First-principles data

Q: What does r2SCAN meta-GGA give for carbon substituting for oxygen (C_{O}) in zinc monoxide (remark: the spin is unsure; this charge state isn't settled)?
A: The m_loc(C), q = +3, PAW-sphere projection is 0.24 Bohr magnetons.